Simulation summary

Ta₂Ni₃Rh₃ in Pmmm / r2SCAN meta-GGA / incompressibility: 261 GPa
C8H2CdCl2O4 in P21/c / r²SCAN+rVV10 / volume: 13 A^3/atom